Calculated properties

NbIrCo4 [F-43m], neutral Nb vacancy, 24-atom cell
functional: vdW-DF-cx
DOS within ~0.4 eV of EF: 1.350 states/eV per atom
spin polarization near EF: -51.06 %
total magnetization of the cell: 25.09 μ_B
maximum local spin moment: 1.543 μ_B

Hf4ZnInN2 [P-6m2], neutral N vacancy, 32-atom cell
functional: r2SCAN meta-GGA
DOS within ~0.4 eV of EF: 0.415 states/eV per atom

TiNb2Ru6Al3 [I4/mmm], neutral Ru vacancy (next to 4 Al, 2 Nb and 2 Ti), 24-atom cell
functional: r2SCAN meta-GGA
DOS within ~0.4 eV of EF: 0.327 states/eV per atom

famatinite-type Cu3AsSe4, W_Cu (site 2 of 2), substituted fraction x = 1/12
functional: vdW-DF3-opt2
DOS within ~0.4 eV of EF: 0.404 states/eV per atom

RuNi2Cu [No. 187], Vac_Ru⁰, 36-atom simulation cell
functional: r²SCAN+rVV10
DOS within ~0.4 eV of EF: 1.164 states/eV per atom

Ca2PdAu [No. 123]
functional: r2SCAN meta-GGA
DOS within ~0.4 eV of EF: 0.424 states/eV per atom

Au3Ag3In2 [P3m1], neutral Ag-on-In antisite (next to 3 Ag and 6 In), 32-atom cell
functional: r²SCAN+SOC
DOS within ~0.4 eV of EF: 0.297 states/eV per atom

ZrPtGa [No. 194], Vac_Pt⁰, 36-atom simulation cell
functional: GGA-PBEsol
DOS within ~0.4 eV of EF: 0.564 states/eV per atom

B2 NiMn [No. 221], Au_Ni, substituted fraction x = 1/16
functional: BLYP
DOS within ~0.4 eV of EF: 0.833 states/eV per atom
spin polarization near EF: -46.92 %
total magnetization of the cell: 67.59 μ_B
maximum local spin moment: 3.417 μ_B

BaFeNiP2 [No. 5], Vac_Ni⁰, 30-atom simulation cell
functional: r2SCAN meta-GGA
DOS within ~0.4 eV of EF: 0.508 states/eV per atom
total magnetization of the cell: 0.043 μ_B
maximum local spin moment: 2.443 μ_B

Ba6PtNi [No. 163], Co_Pt, substituted fraction x = 1/4
functional: HSE06 hybrid DFT
DOS within ~0.4 eV of EF: 0.698 states/eV per atom

HfZr4Se7Te3 [No. 156], Br_Se (site 7 of 7), substituted fraction x = 1/21
functional: HSE12s
DOS within ~0.4 eV of EF: 0.217 states/eV per atom